Simulation summary

1. O₇Si₃Tl₂ (No. 113): r²SCAN calculated density 5.60 g/cm^3, E_compound − E_competing phases 82 meV atom⁻¹, E_coh per atom 5.58 eV/atom
2. GaSeSi (No. 166): r²SCAN+rVV10 calculated density 4.22 g/cm^3, E_coh per atom 3.96 eV/atom
3. GeHf₂Sb (No. 63): r²SCAN calculated density 11.03 g/cm^3, E_compound − E_competing phases 99 meV atom⁻¹, E_coh per atom 5.39 eV/atom, Fermi-level density of states 0.37 per eV per atom
4. SrCuSi (P21/c): r²SCAN calculated density 4.40 g/cm^3, E_compound − E_competing phases 58 meV atom⁻¹, E_coh per atom 3.81 eV/atom, Fermi-level density of states 0.44 per eV per atom
5. B₄FeMn₂Ni (No. 2): r²SCAN calculated density 6.78 g/cm^3, E_coh per atom 5.41 eV/atom, Fermi-level density of states 0.246 per eV per atom
6. Rb₃S₄Se (No. 5): r²SCAN+rVV10 calculated density 3.23 g/cm^3, E_compound − E_competing phases 64 meV atom⁻¹, E_coh per atom 3.05 eV/atom
7. Ag₂BeO₄ (No. 129): r²SCAN+rVV10 calculated density 5.83 g/cm^3, E_compound − E_competing phases 103 meV atom⁻¹, E_coh per atom 3.97 eV/atom
8. IrMgOsV (No. 99): r²SCAN calculated density 13.40 g/cm^3, E_compound − E_competing phases 46 meV atom⁻¹, E_coh per atom 5.77 eV/atom, Fermi-level density of states 0.52 per eV per atom
9. Ba₅F₁₂Rb₂ (No. 166): r²SCAN+rVV10 calculated density 4.59 g/cm^3, E_compound − E_competing phases 40 meV atom⁻¹, E_coh per atom 5.14 eV/atom
10. KGa3Cl8 (P2/c): r²SCAN+rVV10 calculated density 2.72 g/cm^3, E_compound − E_competing phases 14 meV atom⁻¹, E_coh per atom 3.22 eV/atom
11. CMoTa (No. 129): revTPSS calculated density 12.58 g/cm^3, Fermi-level density of states 0.59 per eV per atom
12. Mo5Re (P21/m): r²SCAN calculated density 11.90 g/cm^3, E_compound − E_competing phases 37 meV atom⁻¹, E_coh per atom 5.92 eV/atom, Fermi-level density of states 0.74 per eV per atom
13. Co₂Li₂Mo₅NaSc₄ (No. 123): r²SCAN calculated density 5.13 g/cm^3, E_coh per atom 4.18 eV/atom, Fermi-level density of states 0.543 per eV per atom
14. MoO₃-II: optB86b-vdW calculated density 4.68 g/cm^3, E_compound − E_competing phases 24 meV atom⁻¹; vs experimental value: MoO3 (orthorhombic, Pnma): density = 4.71 g/cm³
15. CdMn₅Sb₃ (No. 129): r²SCAN calculated density 6.92 g/cm^3, E_compound − E_competing phases 32 meV atom⁻¹, E_coh per atom 2.89 eV/atom, Fermi-level density of states 0.29 per eV per atom
16. AgCsTe (No. 2): r²SCAN+rVV10 calculated density 5.29 g/cm^3, E_compound − E_competing phases 23 meV atom⁻¹, E_coh per atom 2.89 eV/atom
17. Pt₅SiTi (No. 123): PBEsol calculated density 16.62 g/cm^3, E_compound − E_competing phases -27 meV atom⁻¹, Fermi-level density of states 0.19 per eV per atom
18. NiO₄TcZn (No. 20): r²SCAN+U calculated density 6.30 g/cm^3, E_compound − E_competing phases -14 meV atom⁻¹
19. ZnTeO4 (P4/m): r²SCAN calculated density 5.08 g/cm^3, E_coh per atom 3.69 eV/atom
20. B₆O₁₃Zn₄ (No. 217): r²SCAN calculated density 4.26 g/cm^3, E_compound − E_competing phases -32 meV atom⁻¹, E_coh per atom 5.74 eV/atom
21. CuGeTi (No. 189): r²SCAN calculated density 7.03 g/cm^3, E_compound − E_competing phases 25 meV atom⁻¹, E_coh per atom 4.61 eV/atom, Fermi-level density of states 0.06 per eV per atom
22. Ir₄Mn₅PdRh (No. 107): r²SCAN calculated density 13.78 g/cm^3, E_compound − E_competing phases 30 meV atom⁻¹, E_coh per atom 5.34 eV/atom, Fermi-level density of states 0.55 per eV per atom
23. Cr₁₅LaO₆₄Sr₁₅Ta (No. 81): r²SCAN calculated density 4.28 g/cm^3, E_compound − E_competing phases 27 meV atom⁻¹, E_coh per atom 5.41 eV/atom
24. BCa₆H₃Mn₈Na₂O₄₅Si₁₅ (No. 1): r²SCAN+U calculated density 3.40 g/cm^3, E_compound − E_competing phases 24 meV atom⁻¹